DFT results

1. gas-phase dipolar dissociation e⁻ + C2F2 → CF⁺ + CF⁻ + e⁻, parent molecule: difluoroacetylene: B2GP-PLYP-D3(BJ)//ωB97X-D3(BJ) (remark: not checked against measurements) thermodynamic energy threshold E_thr at 0 K 13.71 eV